DFT results

According to r2SCAN meta-GGA, an interstitial Li atom in monoclinic HfO2 (P21/c, No. 14) (net spin moment: 1 μB for charge 0, 0 μB for charge -1) (remark: one charge is never the lowest (negative U); one charge would lose its carrier to a band; the host also self-traps holes; such energies were too low in their lab check) has a vertical emission energy if radiative (hole capture at charge -1) of 3.86 eV. At the r2SCAN meta-GGA level, the vacancy–Si complex (V_N–Si_N) in beta-N4Si3 (on N bonded to 3 Si at 1.73 Å on average and N bonded to 3 Si at 1.74 Å on average, magnetization 1 μB per cell at charge +1 and 0 μB per cell at charge 0, not the lowest-energy form at charge +1) (remark: such energies were too low in their lab check) shows a vertical emission energy if radiative (electron capture at charge +1) of 3.14 eV, a vertical photoionization energy (electron release from charge 0) of 4.78 eV, a vertical emission energy if radiative (hole capture at charge 0) of 0.21 eV and a vertical photoionization energy (hole release from charge +1) of 1.85 eV. According to DD-r²SCAN, an interstitial vanadium atom in diamond cubic Si (net spin moment: 4 μB for charge +1, 5 μB for charge 0) (remark: the spin is unsure; this level is far from its measurements; such values missed their lab check) has a vertical emission energy if radiative (electron capture at charge +1) of 0.26 eV, a vertical photoionization energy (electron release from charge 0) of 0.32 eV, a vertical emission energy if radiative (hole capture at charge 0) of 0.83 eV and a vertical photoionization energy (hole release from charge +1) of 0.88 eV. According to HSE06 hybrid DFT, Re on Zr's site in monoclinic ZrO2 (P21/c) (net spin 1 μB at charge +2 and 2 μB at charge +1) (remark: the host also self-traps holes; such energies were too low in their lab check) has a vertical emission energy if radiative (hole capture at charge +1) of 1.05 eV and a vertical photoionization energy (hole release from charge +2) of 3.04 eV. At the HSE06 hybrid DFT level, Ta at the Si position in 4H-CSi (P63mc, No. 186) (at the k site of Si, total magnetic moment 0 μ_B for q = +1 and 1 μ_B for q = 0) (remark: such energies were too low in their lab check) shows a vertical emission energy if radiative (electron capture at charge +1) of 0.29 eV, a vertical photoionization energy (electron release from charge 0) of 1.01 eV, a vertical emission energy if radiative (hole capture at charge 0) of 2.13 eV and a vertical photoionization energy (hole release from charge +1) of 2.85 eV. According to HSE06 hybrid DFT, Zn on Al's site in wurtzite AlN (P63mc) (net spin 2 μB at charge +1 and 1 μB at charge 0) (remark: such energies were too low in their lab check) has a vertical emission energy if radiative (electron capture at charge +1) of 4.88 eV and a vertical photoionization energy (hole release from charge +1) of 0.71 eV. At the HSE06 hybrid DFT level, Au at the Si position in alpha-quartz O2Si (net spin moment: 2 μB for charge +1, 1 μB for charge 0) (remark: such energies were too low in their lab check) shows a vertical emission energy if radiative (electron capture at charge +1) of 6.13 eV and a vertical photoionization energy (hole release from charge +1) of 1.69 eV. According to DD-r²SCAN, Zn at the La position in hexagonal La2O3 (P-3m1, No. 164) (net spin moment: 3 μB for charge +2, 2 μB for charge +1) (remark: the same atoms are lower as another defect; the spin is unsure; such values missed their lab check) has a vertical emission energy if radiative (electron capture at charge +2) of 3.81 eV.